First-principles data

1. interstitial Zr inside the layer in free-standing monolayer ZrNCl (β): dielectric-dependent range-separated hybrid r2SCAN (remark: a further charge may be stable; a charge is only barely stable) charge state with the lowest formation energy at midgap EF 2 e, most positive thermodynamically stable charge 2 e, most negative thermodynamically stable charge 0.00 e
2. Mg_Se point defect in suspended monolayer 2H-WSe2: r2SCAN+rVV10 charge state with the lowest formation energy at midgap EF 0.00 e
3. Nb on Mo's site beside Cl on S's site in free-standing monolayer 2H-MoS2: rev-vdW-DF2 charge state with the lowest formation energy at midgap EF 0.00 e
4. Al_ad on free-standing ML β-Sb: DFT-HSE06 charge state with the lowest formation energy at midgap EF 0.00 e, most positive thermodynamically stable charge 1 e, most negative thermodynamically stable charge -1 e